DFT results

Within GGA-PBEsol, Ge2Te (C2/m) is found to have a mass per unit volume of 5.700 g/cm³, a mean nearest-neighbour distance of 2.573 Å, a unit cell dimension a of 15.10 Å, a unit cell dimension b of 3.943 Å, a unit-cell parameter c of 10.82 Å and a β (conventional cell) of 99.37 °. Within r²SCAN, Ga₃In₃PSb₅ (Pm, No. 6) (+1.6% uniaxial deformation along [001]) is found to have a longest Ga bond length in the first coordination shell of 2.697 Å and an average transverse strain of -0.295 %.